First-principles data

| Crystal | Space group | Method | Result |
|---|---|---|---|
| CuPtTeO6 | C2/c, monoclinic | DFT (r2SCAN) | elastic constant C46 -13.8 GPa |
| ordered MnGa0.5Al0.5 | P4/mmm, tetragonal | DFT (r2SCAN) | elastic constant C11 189 GPa; elastic constant C12 59.8 GPa; elastic constant C13 71.3 GPa; elastic constant C33 135 GPa; elastic constant C44 104 GPa; elastic constant C66 88.3 GPa |
| Rb2Mn3S4 | Ibam, orthorhombic | r²SCAN+rVV10 | elastic constant C44 19.3 GPa; elastic constant C55 15.5 GPa; elastic constant C66 22.7 GPa |
| Bi4GeS7 | P-3m1 | r²SCAN+rVV10 | elastic constant C11 99.6 GPa; elastic constant C12 27.8 GPa; elastic constant C13 20.4 GPa; elastic constant C33 40.3 GPa; elastic constant C44 19.1 GPa; elastic constant C14 9.1 GPa |